First-principles data

According to r²SCAN, LaAsO₄ [I4₁/amd] has a calculated bandgap energy of 4.86 eV.